Computed values

With r2SCAN0, we obtain for Cu3TeS3Cl (space group R3m, rhombohedral) a calculated smallest direct gap of 2.767 eV.
Calculations on HfP2S6 (space group Fdd2, orthorhombic) (+0.5% isotropic strain within the (001) plane) with r2SCAN yield a calculated smallest direct gap of 2.748 eV.
With PBEsol, we obtain for Mg2ScGa3O8 (space group Cm, monoclinic) (+1.5% isotropic strain within the (001) plane) a calculated smallest direct gap of 2.376 eV.
With HSE06, we obtain for rutile titanium dioxide (+1.5% isotropic strain within the (110) plane) a calculated smallest direct gap of 3.392 eV. Experiment gives unstrained TiO2 (rutile, P42/mnm) a smallest direct gap of 3.2 eV.